wurtzite beryllium monoxide (P6₃mc), Liᵢ, in the q = +1 charge state; DFT (r2SCAN); shortest Li–O distance around Li (×3): 1.78 Å; radial force constant k_r between Li and each of its 3 nearest O neighbours: 4.9 eV/Å²; shortest Li–Be distance around Li (×3): 1.91 Å; radial force constant k_r between Li and each of its 3 nearest Be neighbours: 6.4 eV/Å²; lithium–oxygen separation for the 4th to 6th closest neighbouring oxygen atoms: 2.01 Å; k_stretch(Li–O) for the 4th–6th nearest O: -0.1 eV/Å²